Calculations on S_Sb (site 5 of 6) in ordered In0.5Ga0.5Sb (Pm, #6) (1 in every 12 substituted) with r2SCAN (remark: doubtful) yield a ΔE_sub of -0.4 eV.
With PBEsol, we obtain for Ru_Sn in LN-type ZnSnO3 (1 in every 8 substituted) a ΔE_sub of 3.1 eV.
With r²SCAN+SOC, we obtain for Sn_Al (site 1 of 2) in Ba2Al3 (P-1, #2) (1 in every 18 substituted) (remark: doubtful: it includes the strain energy of another functional's geometry) a ΔE_sub of -0.6 eV.
Calculations on Se_O in tetragonal CuRh2O4 (1 in every 16 substituted) with r2SCAN yield a ΔE_sub of 2.0 eV.
Calculations on Na substituting for Zn in ilmenite-type ZnSiO3 (R-3) (1 in 8) with r²SCAN+D3(BJ)-ATM yield a ΔE_sub of 1.7 eV.
With r²SCAN+SOC, we obtain for Sr_Ba (5-fold site) in Ba5Al5Si (P-6m2, #187) (1 in every 15 substituted) (remark: doubtful: it includes the strain energy of another functional's geometry) a ΔE_sub of 0.0 eV.
With r²SCAN+SOC, we obtain for Si_Sn (site 1 of 2) in Ni6AuIn3Sn2 (Pmm2, #25) (1 in every 4 substituted) (remark: doubtful: it includes the strain energy of another functional's geometry) a ΔE_sub of 0.1 eV.
Calculations on Pb_Ru in CsCl-type TiRu (1 in every 16 substituted) with PBEsol yield a ΔE_sub of 3.1 eV.
With r²SCAN+rVV10, we obtain for Cl_S (site 2 of 3) in Cd6S5Se (P1, #1) (1 in every 15 substituted) (remark: doubtful) a ΔE_sub of 0.7 eV.
Calculations on Ru_Co in B2 CoAl (Pm-3m, #221) (1 in every 16 substituted) with HSE06 yield a ΔE_sub of -1.2 eV.
With SevenNet-l3i5 (machine-learned potential), we obtain for O substituting for N in Zr8C5N3 (R-3m) (1 in 6) a ΔE_sub of -1.7 eV.
Calculations on Te_Si in hexagonal diamond Si (P63/mmc, #194) (1 in every 72 substituted) with PBEsol (remark: doubtful) yield a ΔE_sub of 1.5 eV.
Calculations on Ba_Cs in CsAuH3 (I4/mmm, #139) (1 in every 6 substituted) with PBEsol yield a ΔE_sub of -0.4 eV.
With TM, we obtain for Ca substituting for Mg (next to 4 Pt and 4 Rh) in Mg3RhPt2 (P-3m1) (1 in 24) (remark: doubtful: it includes the strain energy of another functional's geometry) a ΔE_sub of 1.0 eV.
Calculations on In_Ge in Sc4GeTe3 (Cmmm, #65) (1 in every 4 substituted) with LDA (remark: doubtful: it includes the strain energy of another functional's geometry) yield a ΔE_sub of 1.5 eV.
With r²SCAN+D4, we obtain for Rb on the K site in KNaC2 (Pnma, No. 62) (1 in 8) a ΔE_sub of 0.1 eV.
Calculations on Te substituting for As (next to 4 In) in In4Ga3As3Sb4 (P1) (1 in 6) with TM (remark: doubtful: it includes the strain energy of another functional's geometry) yield a ΔE_sub of 0.3 eV.
Calculations on Li_Zn in Nb2CuZn3 (P63/mmc, #194) (1 in every 18 substituted) with N12 (remark: doubtful: it includes the strain energy of another functional's geometry) yield a ΔE_sub of 1.0 eV.
With HSE06, we obtain for Ag substituting for In in Mg5PdIn (P4/mmm) (1 in 4) a ΔE_sub of 0.3 eV.
With r2SCAN, we obtain for Zn_Sb in a sheet of SbBO3 (1 in every 6 substituted) a ΔE_sub of 1.8 eV.
Calculations on Bi_Mg in Rb3MgH5 (I4/mcm, #140) (1 in every 4 substituted) with r2SCAN yield a ΔE_sub of 2.9 eV.
Calculations on K substituting for Bi (site 2 of 2) in BiTaO4 (P-1) (1 in 4) with r²SCAN+rVV10 yield a ΔE_sub of 1.7 eV.
With HSE06+D3(BJ), we obtain for Se_Te in TiSTe (P2/m, #10) (1 in every 8 substituted) a ΔE_sub of -0.6 eV.
Calculations on N substituting for O (site 3 of 3) in Na2TeO3 (P21/c) (1 in 24) with HSE06 yield a ΔE_sub of 5.1 eV.